DFT results

With DFT-r2SCAN, we obtain for Sb substituting for Nb in palmierite-type Ba3Nb2O8 in R-3m (1 in 4) a lattice constant a of 6.064 Å, a lattice constant c of 21.39 Å, a mean distance from the doped site to its 4 nearest neighbours of 1.878 Å and a change in volume per atom of 0.209 %.
Calculations on CaRu2BGe2 in P4/mmm with DFT-r2SCAN yield a lattice constant a of 4.148 Å and a lattice constant c of 5.504 Å.
With DFT-r2SCAN, we obtain for GaIn5Sb6 in Pmm2 a lattice constant a of 4.577 Å, a lattice constant b of 13.80 Å and a lattice constant c of 6.489 Å.
Calculations on lead on the aluminum site (site 6 of 6) in Al6P3As2Sb in Pm (substituted fraction x = 1/12) with DFT-r2SCAN yield a lattice constant a of 5.700 Å, a lattice constant b of 4.030 Å, a lattice constant c of 12.20 Å, a mean distance from the doped site to its 4 nearest neighbours of 2.770 Å and a change in volume per atom of 3.385 %.
With DFT-r2SCAN, we obtain for boron on the copper site in 2H delafossite AlCuO2 (substituted fraction x = 1/8) a lattice constant a of 2.852 Å, a lattice constant c of 11.35 Å, a mean distance from the doped site to its 2 nearest neighbours of 1.706 Å and a change in volume per atom of 0.932 %.
With r²SCAN+D3(BJ), we obtain for ZnSn2MgO4 in Pm a lattice constant a of 4.094 Å, a lattice constant b of 4.028 Å and a lattice constant c of 6.917 Å.
Calculations on copper on the nickel site (site 5 of 5) in Ni5Co2Fe3 in P3m1 (5% Cu doping) with DFT-PBEsol yield a lattice constant a of 2.462 Å, a lattice constant c of 20.18 Å, a mean distance from the doped site to its 12 nearest neighbours of 2.473 Å and a change in volume per atom of 0.223 %.
Calculations on Si substituting for P in Be2Sn2PAs3 in C2 (1 in 6) with DFT-r2SCAN yield a lattice constant a of 12.47 Å, a lattice constant b of 5.565 Å, a lattice constant c of 5.574 Å, a mean distance from the doped site to its 2 nearest neighbours of 2.247 Å and a change in volume per atom of 0.296 %.
With DFT-r2SCAN, we obtain for oxygen on the sulfur site in InSc2S4 in I41/amd (substituted fraction x = 1/16) a lattice constant a of 7.604 Å, a lattice constant c of 10.78 Å, a mean distance from the doped site to its 4 nearest neighbours of 2.253 Å and a change in volume per atom of -1.262 %.
Calculations on Rh substituting for Co in Fe2CoPt2Ni3 in P4mm (1 in 4) with DFT-PBEsol yield a lattice constant a of 3.696 Å, a lattice constant c of 7.081 Å, a mean distance from the doped site to its 12 nearest neighbours of 2.614 Å and a change in volume per atom of 0.918 %.
Calculations on Mo2NbTi in Fm-3m with DFT-r2SCAN yield a lattice constant a of 6.378 Å.
Calculations on Ag substituting for Ni in Ni2SiO4 in Fd-3m (1 in 8) with DFT-r2SCAN yield a lattice constant a of 8.121 Å, a mean distance from the doped site to its 6 nearest neighbours of 2.222 Å and a change in volume per atom of 2.973 %.
With DFT-r2SCAN, we obtain for silicon on the indium site (next to 1 As and 3 P) in Ga2In2P3As in Cm (25% Si doping) a lattice constant a of 14.83 Å, a lattice constant b of 3.981 Å, a lattice constant c of 6.998 Å, a mean distance from the doped site to its 4 nearest neighbours of 2.321 Å and a change in volume per atom of -3.630 %.
With DFT-r2SCAN, we obtain for germanium on the phosphorus site in Mg2Si2PAs3 in C2 (substituted fraction x = 1/4) a lattice constant a of 12.14 Å, a lattice constant b of 5.931 Å, a lattice constant c of 5.846 Å, a mean distance from the doped site to its 4 nearest neighbours of 2.520 Å and a change in volume per atom of 1.163 %.
Calculations on Pd substituting for Ir in Y3Ir2RhZn3 in P-62m (8.33% Pd) with DFT-r2SCAN yield a lattice constant a of 7.077 Å, a lattice constant c of 3.921 Å, a mean distance from the doped site to its 9 nearest neighbours of 2.886 Å and a change in volume per atom of 0.189 %.
With DFT-r2SCAN, we obtain for Y substituting for Ba (site 1 of 2) in 6H-BaRuO3 in P63/mmc (1 in 6) a lattice constant a of 5.699 Å, a lattice constant c of 13.86 Å and a change in volume per atom of -1.571 %.
With DFT-HSE06, we obtain for titanium on the germanium site in ZnGeO3 in Pnma (12.5% Ti doping) a lattice constant a of 5.091 Å, a lattice constant b of 7.324 Å, a lattice constant c of 5.002 Å, a mean distance from the doped site to its 6 nearest neighbours of 1.945 Å and a change in volume per atom of 0.865 %.
Calculations on a (100)-oriented slab of GaPtMg2Sr (thickness: approx. 9 Å) with DFT-PBEsol yield a lattice constant a of 4.367 Å, a lattice constant b of 11.82 Å, a mean distance to the nearest neighbour of 2.673 Å and a height between the outermost atoms of 6.662 Å.
Calculations on arsenic on the silicon site in PdHfSi in Pnma (substituted fraction x = 1/8) with DFT-r2SCAN yield a lattice constant a of 6.572 Å, a lattice constant b of 3.886 Å, a lattice constant c of 7.576 Å, a mean distance from the doped site to its 9 nearest neighbours of 2.699 Å and a change in volume per atom of 0.662 %.
As measured, TiO2 (I41/amd) has a = 3.784, c = 9.514 Å (anatase). With DFT-PBEsol, we obtain for anatase TiO2 in I41/amd a lattice constant a of 3.770 Å and a lattice constant c of 9.553 Å.
Calculations on cobalt on the nickel site (site 1 of 4) in SnInNi2 in Pmm2 (substituted fraction x = 1/12) with DFT-r2SCAN yield a lattice constant a of 4.370 Å, a lattice constant b of 5.168 Å, a lattice constant c of 9.012 Å, a mean distance from the doped site to its 10 nearest neighbours of 2.611 Å and a change in volume per atom of -0.137 %.
Calculations on silver on the tin site (3-fold site) in Sn3O4 in P21/c (substituted fraction x = 1/12) with r²SCAN+rVV10 yield a lattice constant a of 7.656 Å, a lattice constant b of 4.763 Å, a lattice constant c of 5.856 Å, a mean distance from the doped site to its 3 nearest neighbours of 2.327 Å and a change in volume per atom of -5.618 %.
Calculations on InLa4Ge in P21/m with DFT-r2SCAN yield a lattice constant a of 6.016 Å, a lattice constant b of 7.128 Å and a lattice constant c of 9.053 Å.
Calculations on BeO in Pm-3n with DFT-HSE06 yield a lattice constant a of 4.634 Å.